formula	space group	system	method	result	lab value
MgInSnSb	P4mm	+1.5% axial strain in the [001] direction	PBEsol	energy difference ΔE with respect to the unstrained lattice 0.331 meV/atom; axial stress under uniaxial loading (tensile positive) 0.469 GPa	-
Cr2Ir3Cu	P4/mmm	-	PBEsol+DMFT	calculated band gap E_g 0.00 eV	-
La2Ti2O7	C2/m	-	DD-r2SCANH	calculated min. direct gap 6.806 eV	La2Ti2O7 (P21): optical gap 4.0 eV
ZrMoSiC3	P3m1	-	HSE06	calculated band gap E_g 0.00 eV	-